Computed values

Fe5GaSn2 (No. 65) | DFT-r2SCAN (remark: doubtful: it includes the strain energy of another functional's geometry) | E_mix (ref. Fe5Ga3 and Fe5Sn3, both Cmmm): 4.426 meV/atom